Calculated properties

Task: estimate the optB88-vdW result for LaCaCu₂Ga₂ (P-3m1, trigonal) (using the SrCaCu₂Ga₂ cell parameters).
Answer: average DOS within approximately ±0.2 eV of the Fermi level 0.926 states/eV per atom